r2SCAN+rVV10 run on In(CH3)3 on bare Re(0001), coverage 0.95 per nm², reacted: split into InCH3 (on Re) and 2 × CH3 (on Re), 2 In-C bonds opened finished: total Bader charge on the initial adsorbate atoms = -0.59 e, ΔΦ = -1.11 eV